{"compound": "CeCo3Si2", "space_group": "P6/mmm", "method": "GGA-PBE", "density [g/cm³]": 7.39, "energy above competing phases [meV/atom]": 22, "cohesive energy [eV/atom]": 5.40, "states at Fermi level [per eV per atom]": 0.71}
{"compound": "orthorhombic Ba2PdF6", "space_group": "Cmce, No. 64", "method": "HSE06 hybrid DFT", "calculated band gap [eV]": 4.10}
{"compound": "monoclinic Mn2CoRhP2", "space_group": "P21/m, No. 11", "method": "GGA-PBE", "formation energy [eV per atom]": -0.60}
{"compound": "trigonal GaGeTe2", "space_group": "P3m1, No. 156", "method": "r²SCAN+D4", "volume [Å³ per atom]": 30.3}